Simulation summary

* barium lutetium oxide Ba3Lu2O7 in I4/mmm, #139, at 3 GPa: r2SCAN+SOC density of states within about 0.4 eV of the Fermi level 0.781 states/eV per atom
* MgY2GeN4 in I-42m, #121: M11-L calculated smallest direct gap 2.492 eV
* InAl2Ga2PAs4 in Cm: PBEsol0 energy of mixing from InAl4PAs4 and InGa4PAs4 in the Cm structure 0.671 meV/atom
* W6PtAg intermetallic in Pm-3, #200, on the lattice of Nb6PtAg: HSE06 calculated band gap 0.00 eV